ZrGeO4 in I41/a, (001) surface by r2SCAN (remark: on (001), O next to Zr, H to O) → energy of H2O's fragments side by side in the try's functional -0.77 eV